Calculated properties

Ni₃FeB₂ (Fmm2, orthorhombic) was studied in DFT (r2SCAN), where its compression modulus equals 257 GPa. Within DFT (r2SCAN), Zn₂Ge₃O₈ (P4₃32, cubic) is found to have a r2SCAN Boltzmann-transport lattice thermal conductivity κl along the best-conducting direction at room temperature of 10.97 W/m·K.